DFT results

| compound | space group | system | theory | result |
|---|---|---|---|---|
| titanium aluminide | P-6m2, No. 187 | - | PBEsol+DMFT | largest lasting moment of a d shell in the paramagnet 0.273 μB; largest instantaneous moment of a d shell 1.669 μB; mass enhancement of the quasiparticles 1.223 |
| PdNiBi | P-62m, No. 189 | - | PBEsol+DMFT | largest lasting moment of a d shell in the paramagnet 0.078 μB; largest instantaneous moment of a d shell 0.941 μB; mass enhancement of the quasiparticles 1.262 |
| ScMnNiPt | F-43m, No. 216 | - | PBEsol+DMFT | largest lasting moment of a d shell in the paramagnet 3.821 μB; largest instantaneous moment of a d shell 3.924 μB |
| Mg5Co | P4/mmm, No. 123 | - | PBEsol+DMFT | largest lasting moment of a d shell in the paramagnet 0.377 μB; largest instantaneous moment of a d shell 1.312 μB; mass enhancement of the quasiparticles 1.419 |
| Mn2OsSi | Pmmm, No. 47 | -1.2% biaxial strain in the (100) plane | PBEsol+DMFT | largest lasting moment of a d shell in the paramagnet 2.559 μB; largest instantaneous moment of a d shell 2.932 μB |
| Ti3Te5Se | R3 | - | PBEsol+DMFT | largest lasting moment of a d shell in the paramagnet 0.107 μB; largest instantaneous moment of a d shell 1.528 μB; mass enhancement of the quasiparticles 1.158 |
| Mn2Fe2PdCo | P2/m | - | PBEsol+DMFT | largest lasting moment of a d shell in the paramagnet 3.472 μB; largest instantaneous moment of a d shell 3.652 μB |
| ZrTiSnSe6 | P3m1, No. 156 | - | PBEsol+DMFT | largest lasting moment of a d shell in the paramagnet 0.048 μB; largest instantaneous moment of a d shell 1.439 μB |